Simulation summary

## low-density amorphous InGaZnO4 (5.53 g/cm³), O atom (neighbours Zn at 1.93 Å (which has 5 O), Zn at 1.95 Å (5 O), Ga at 1.98 Å (5 O), Zn at 2.36 Å (5 O)), quenched sample no. 5, free of defects, convolved with a 1 eV broadening function, energies calibrated on the observed peak of ZnO
r2SCAN with half a core hole results
remark: not checked against measurements; a learned potential made the glass
peak cross-section of the O K-edge absorption (1st of 3 peaks): 0.96 Mb
peak cross-section of the O K-edge absorption (2nd of 3 peaks): 0.80 Mb
peak cross-section of the O K-edge absorption (3rd of 3 peaks): 0.91 Mb